Calculated properties

Within DFT-r2SCAN, Ta₃In (#123) ((100)-plane biaxial strain: +1.2%) is found to have a volume per atom of 18.9 Å³/atom.
ordered Sc₀.₂₅Al₀.₇₅N (#160) ((0001)-plane biaxial strain: -0.75%) was studied in DFT-PBEsol, where its volume per atom equals 11.2 Å³/atom.
MgBe₅S₂Te₄ (#156) ([0001] axis strained uniaxially by -3%) was studied in DFT-PBEsol, where its E_strain equals 7.673 meV atom⁻¹ and its σ (uniaxial, tension positive) equals -3.922 GPa.
Within DFT-r2SCAN, CaZn₂PBr₃ (#6) is found to have a softest optical mode frequency at q = 0 (negative if unstable) of 37.98 cm⁻¹, an average electronic part of the relative permittivity of 4.398 and an orientationally averaged refractive index in the long-wavelength limit of 2.097.